1. Ni in place of one Si atom in the top plane of the Si/Ti-terminated C54-TiSi2(131) surface, axes a < b < c, Ni relaxes off the site: rev-vdW-DF2 z(Ni) − z(top atoms of clean surface) -0.89 angstrom, Ni off-centering distance 1.15 angstrom, Ni–Si nearest-neighbour distance 2.17 angstrom, Ni–Ti nearest-neighbour distance 2.52 angstrom, q_Bader(Ni) -1.15 e, largest atomic displacement in the host lattice 0.44 angstrom
2. Ni in place of one Mo atom 5.2 Å below the Mo(111) surface: rev-vdW-DF2 z(Ni) − z(top atoms of clean surface) -5.26 angstrom, Ni off-centering distance 0.06 angstrom, Ni–Mo nearest-neighbour distance 2.58 angstrom, q_Bader(Ni) -0.43 e, largest atomic displacement in the host lattice 0.07 angstrom